Within rev-vdW-DF2, an ordered monolayer of the phosphonic acid C12H24F3O3P (R-PO(OH)2 → RPO3H* + H*, R = 12,12,12-trifluorododecyl, H* on a surface anion) on clean (001) surface of monoclinic WO3 (remark: this kind of calculation missed its lab check; at one density or more, protons moved, so the layer isn't quite the equation's product) is found to have a packing density with the lower energy per molecule (1.84 vs. 3.69) of 1.84 molecules/nm².

gaseous Ag(O2CH)⁺ (doublet, cation of: (formato)silver) was studied in ωB97X-D3(BJ), where its central atom–ligand distance d(Ag–O) equals 2.372 Å and its O–Ag–O angle equals 52 degrees.

Within PBEsol on r2SCAN+rVV10 geometries, bulk Al0.75Y0.25N in the wurtzite structure (ordered alloy with zigzag chains of the rarer cation, stress-free) (remark: not checked against measurements) is found to have an optical permittivity normal to (0001) of 5.39.

Within RPBE-D3//r2SCAN+rVV10, SiH2(NHtBu)2 adsorbed on bare α-quartz SiO2(0001), closed by siloxane bridges (coverage 0.70 per nm², intact) (remark: not checked against measurements) is found to have an adsorbate binding energy E_b (more negative = stronger binding) of -0.60 eV.